Calculated properties

MACE-MPA-0 (machine-learned potential) predicts that ordered CdSi0.5Ge0.5O3 (R3, No. 146) has a polycrystalline shear wave velocity of 2.965 km s⁻¹ and a Debye temperature ΘD from the average sound velocity of 442.0 K.

SevenNet-0 (machine-learned potential) predicts that Li4Mg2Sn2SeS7 (P1) has a polycrystalline shear wave velocity of 2.283 km s⁻¹ and a Debye temperature ΘD from the average sound velocity of 265.9 K.

SevenNet-l3i5 (machine-learned potential) gives CuAgSi4P6 (Cm, No. 8) a polycrystalline shear wave velocity of 3.003 km s⁻¹ and a Debye temperature ΘD from the average sound velocity of 378.2 K.

SevenNet-l3i5 (machine-learned potential) predicts that ordered Ba0.5Ca0.5Mn2Bi2 (Pm, No. 6) (remark: not the ground state; doubtful: it relaxed to a cell whose proportions differ from the given one's by over 8%) has a polycrystalline shear wave velocity of 1.220 km s⁻¹ and a Debye temperature ΘD from the average sound velocity of 134.7 K.

SevenNet-l3i5 (machine-learned potential) gives Rh3Cu4Ni (Cmmm) a polycrystalline shear wave velocity of 2.171 km s⁻¹ and a Debye temperature ΘD from the average sound velocity of 311.9 K.

PET-MAD-S 1.6 (machine-learned potential) predicts that ordered Sc4PTe0.5Se0.5S2 (C2/m, No. 12) has a polycrystalline shear wave velocity of 3.601 km s⁻¹ and a Debye temperature ΘD from the average sound velocity of 443.4 K.

r2SCAN predicts that V6Pd3NiAg2 intermetallic (C2/m, No. 12) has a polycrystalline shear wave velocity of 2.812 km s⁻¹ and a Debye temperature ΘD from the average sound velocity of 390.3 K.

HSE06 predicts that ordered Ba0.5Sr1.5CuSi2O7 (Cm, No. 8) has a polycrystalline shear wave velocity of 3.265 km s⁻¹ and a Debye temperature ΘD from the average sound velocity of 447.3 K.

PBEsol gives TlHfSe2Cl (P2_1/m, No. 11) a polycrystalline shear wave velocity of 1.314 km s⁻¹ and a Debye temperature ΘD from the average sound velocity of 144.3 K.

PET-OMAD-S+D3(BJ) (machine-learned potential) gives AgLiCdSiSe3S (P1, No. 1) a polycrystalline shear wave velocity of 1.758 km s⁻¹ and a Debye temperature ΘD from the average sound velocity of 209.6 K.

GFN1-xTB (tight binding) gives AlGa3NPAs2 (Cm) a polycrystalline shear wave velocity of 2.823 km s⁻¹ and a Debye temperature ΘD from the average sound velocity of 345.8 K.

PBEsol predicts that ordered Sr2Sn0.5Si0.5O4 (F222, No. 22) has a polycrystalline shear wave velocity of 2.512 km s⁻¹ and a Debye temperature ΘD from the average sound velocity of 331.4 K.

PET-MAD-S 1.6 (machine-learned potential) gives TiCu2Ag2Al intermetallic (Amm2, No. 38) a polycrystalline shear wave velocity of 2.234 km s⁻¹ and a Debye temperature ΘD from the average sound velocity of 305.9 K.

MACE-MPA-0 (machine-learned potential) predicts that ordered ScSi0.75Ge0.25 (Cm, No. 8) has a polycrystalline shear wave velocity of 4.283 km s⁻¹ and a Debye temperature ΘD from the average sound velocity of 533.8 K.

PET-MAD-S 1.6 (machine-learned potential) gives ordered BaLaZr1.5Ti0.5N5 (I4mm, No. 107) a polycrystalline shear wave velocity of 3.077 km s⁻¹ and a Debye temperature ΘD from the average sound velocity of 409.3 K.

PET-OMat-S (machine-learned potential) gives Nb16CuPt intermetallic (Cmmm, No. 65) a polycrystalline shear wave velocity of 2.002 km s⁻¹ and a Debye temperature ΘD from the average sound velocity of 258.2 K.